{"compound": "K2TaNbS6", "space_group": "P4/mmm", "method": "SevenNet-l3i5 (machine-learned potential)", "heat of formation [eV per atom]": -1.0}
{"compound": "ZrCrSi", "space_group": "Pnma", "method": "DFT (PBE)", "heat of formation [eV per atom]": -0.6}
{"compound": "Ba2Hf2N3F3", "space_group": "P4mm", "method": "PET-MAD-S 1.6 (machine-learned potential)", "remark": "doubtful: it relaxed to a cell whose proportions differ from the given one's by over 8%", "heat of formation [eV per atom]": -2.5}
{"compound": "ZnBi2Te4", "system": "atomically thin sheet, at the lattice parameters of MnBi2Te4", "method": "HSE06 hybrid DFT", "theoretical lowest direct bandgap [eV]": 1.595}
{"compound": "NbMo", "space_group": "R-3m", "method": "WC", "N(E) within ~0.2 eV of EF [states/eV per atom]": 0.888, "⟨vF⟩ [10⁵ m/s]": 5.915}
{"compound": "HfSnO4", "space_group": "P2/c", "method": "HSE06@PBE", "theoretical lowest direct bandgap [eV]": 4.891}
{"compound": "Sn7C", "space_group": "P-43m", "system": "biaxially strained by -1.5% in the (001) plane", "method": "DFT (PBE)", "volume [Å3/atom]": 31}
{"compound": "HfVSi2", "space_group": "R-3m", "system": "at the lattice parameters of HfTaSi2", "method": "r2SCAN meta-GGA", "N(E) within ~0.2 eV of EF [states/eV per atom]": 0.702, "⟨vF⟩ [10⁵ m/s]": 3.081}
{"compound": "cubic gallium monoarsenide", "system": "under uniaxial strain of -3% in the [001] direction", "method": "WC", "strain energy per atom [meV atom⁻¹]": 4.910, "σ (uniaxial, tension positive) [GPa]": -2.200}
{"compound": "BAl2PAs2", "space_group": "Imm2", "method": "MS2", "remark": "doubtful", "hole effective mass mh* harmonically averaged over directions [m0]": 0.302}
{"compound": "ordered Ga0.5Al0.5Sb", "space_group": "P3m1", "method": "DFT (PBEsol)", "volume [Å3/atom]": 29}
{"compound": "Zr2V3C2N3", "space_group": "I4mm", "method": "MACE-MPA-0 (machine-learned potential)", "remark": "without LO-TO splitting", "highest Γ-point phonon frequency [1/cm]": 675}
{"compound": "AuPSn2O6", "space_group": "Pmm2", "method": "DFT (PBE)", "remark": "doubtful", "volume [Å3/atom]": 14}
{"compound": "ordered Cd0.5Zn0.5Se", "space_group": "P3m1", "method": "DFT-LDA", "volume [Å3/atom]": 24}
{"compound": "ordered MoS1.5Te0.5", "space_group": "P3m1", "method": "PBE+D3(BJ)", "remark": "without LO-TO splitting", "highest Γ-point phonon frequency [1/cm]": 451}
{"compound": "ordered Ta0.5Nb0.5C", "space_group": "Ama2", "method": "r2SCAN meta-GGA", "N(E) within ~0.4 eV of EF [states/eV per atom]": 0.703}
{"compound": "wurtzite Si0.5Ge0.5", "system": "[1-100] axis strained by -2.25%, remaining dimensions unchanged", "method": "GFN1-xTB (tight binding)", "lowest zone-center optical phonon frequency (negative if imaginary) [1/cm]": 59.60}
{"compound": "CuSiSb2", "space_group": "P4/mmm", "system": "pressure: 2 GPa", "method": "PW91+SOC", "remark": "doubtful", "⟨vF⟩ [10⁵ m/s]": 9.537}
{"compound": "MgSn2ZnO4", "space_group": "Pmmm", "method": "DFT (PBE)", "heat of formation [eV per atom]": -1.2}
{"compound": "ordered AlSb0.75As0.25", "space_group": "P3m1", "method": "PET-MAD-S 1.6 (machine-learned potential)", "shear modulus (VRH average) [GPa]": 29.70, "E_Hill [GPa]": 75.52, "c11 [GPa]": 97.09, "c12 [GPa]": 37.72, "c13 [GPa]": 27.40, "c33 [GPa]": 116.8}
{"compound": "FeB-type YPt", "space_group": "Pnma", "method": "DFT (PBEsol)", "N(E) within ~0.2 eV of EF [states/eV per atom]": 0.570, "m.p. [K]": 1915, "measured": "melting point = 1595 °C"}
{"compound": "vanadium(IV) oxide", "space_group": "I4/mmm", "method": "DFT (PBE)", "theoretical band-gap energy [eV]": 0.0, "measured": "VO2 (monoclinic, P21/c): band gap = 0.7 eV (low-temperature semiconducting phase)"}
{"compound": "AlB2N2P", "space_group": "P3m1", "method": "SCAN", "electron effective mass [m0]": 0.39}
{"compound": "LaScBr4Cl2", "space_group": "Pm", "system": "under uniaxial strain of +0.75% in the [001] direction", "method": "PET-OMat-S+D3(BJ) (machine-learned potential)", "strain energy per atom [meV atom⁻¹]": 0.065, "σ (uniaxial, tension positive) [GPa]": 0.097}
{"compound": "Pt3In5Al", "space_group": "P3m1", "system": "-1% uniaxial strain along [0001]", "method": "DFT (PBEsol)", "volume [Å3/atom]": 21}
{"compound": "Sn2WTeS8", "space_group": "Pmm2", "method": "DFT-LDA", "remark": "doubtful: the cells may differ in a second way, such as a distortion that only some of them made, so their differences needn't come from the stated change", "N(E) within ~0.4 eV of EF [states/eV per atom]": 0.333}
{"compound": "ordered Cd0.5Zn0.5O", "space_group": "P3m1", "method": "SevenNet-0 (machine-learned potential)", "lowest zone-center optical phonon frequency (negative if imaginary) [1/cm]": 66.62}
{"compound": "CoFe", "space_group": "C2/m", "method": "DFT (PBEsol)", "heat of formation [eV per atom]": 0.0}
{"compound": "LiNb2O5", "space_group": "Cmmm", "system": "under uniaxial strain of +0.75% in the [010] direction", "method": "DFT (PBEsol)", "volume [Å3/atom]": 12}
{"compound": "FeSi-type ruthenium monosilicide", "space_group": "P213", "method": "SevenNet-0 (machine-learned potential)", "heat of formation [eV per atom]": -0.7, "measured": "RuSi (phase not stated): formation enthalpy = -15.9 kcal/mol, or -0.345 eV/atom (298 K)"}
{"compound": "tetragonal bismuth(III) oxybromide", "space_group": "P4/nmm", "system": "under uniaxial strain of +0.75% in the [100] direction", "method": "HSE03", "theoretical lowest direct bandgap [eV]": 3.035, "measured": "unstrained BiOBr (P4/nmm): smallest direct gap = 3.0 eV (293 K, optical absorption)"}
{"compound": "Al5YN6", "space_group": "P4/mmm", "method": "r2SCAN meta-GGA", "heat of formation [eV per atom]": -1.3}